DFT results

Compound	Symmetry	Functional	Result
IrPTe	Pmn21	DFT (PBEsol)	formation energy -0.50 eV per atom
Hf2ZrC3	I4/mmm	BEEF-vdW	volume 12.7 Å³ per atom